DFT results

crystal & symmetry & system & theory & remark & surface energy [J/m2] \\
\hline
Ag2MgSiTe4 & I-42m & (101) surface & r²SCAN+rVV10 & - & 0.4 \\
orthorhombic niobium nickel boride (NbNi$_2$B$_2$) & No. 59 & (111) facet & r²SCAN & - & 2.3 \\
tetragonal AgCu$_2$SbSe$_4$ & No. 82 & (121) facet & r²SCAN+rVV10 & - & 0.5 \\
monoclinic Na$_2$ZnNb(PO$_4$)$_3$ & No. 9 & (10-1) facet & r²SCAN & - & 0.7 \\
monoclinic Mn$_5$Ga intermetallic & No. 12 & (31-2) facet & r²SCAN & - & 1.4 \\
orthorhombic ZrCoNi intermetallic & No. 74 & (211) facet & r²SCAN & - & 2.2 \\
hexagonal CdSe (cadmium(II) selenide) & No. 186 & (10-10) facet & r²SCAN+rVV10 & - & 0.7 \\
Ca2ZnIrO6 (010) & P2_1/c, monoclinic & - & r²SCAN & - & 1.1 \\
orthorhombic yttrium carbide (Y$_4$C$_5$) & No. 55 & (100) facet & r²SCAN & - & 1.4 \\
tetragonal SrBe$_8$Cd$_7$Si$_{16}$As$_{32}$ & No. 82 & (103) facet & r²SCAN & may be polar & 0.7 \\
rhombohedral Pd$_8$Ge$_2$As & No. 167 & (01-12) facet & r²SCAN & - & 1.3 \\
monoclinic V$_2$Cu intermetallic & No. 11 & (012) facet & r²SCAN & - & 2.5 \\